Simulation summary

Q: What does SOGGA give for LiAgSr₂As₂ (P4̄m2)?
A: The energy of mixing from LiSrAs and AgSrAs in the P4/nmm structure is -17.44 meV/atom.